The neutral point defect V_Ga (site 3 of 3) in La-Au-Zn-Ga compound La2Au3ZnGa4 in P-4m2, No. 115 (relative to the pure elements, supercell of 30 atoms) was studied in r²SCAN, where its E_form equals 1.80 eV.
A (11-20)-oriented surface of Ba-Ir-Pd-Ga compound BaIr2PdGa4 in R-3m, No. 166 (10.6 Å slab) was studied in GGA-PBEsol, where its calculated band gap Eg equals 0.00 eV.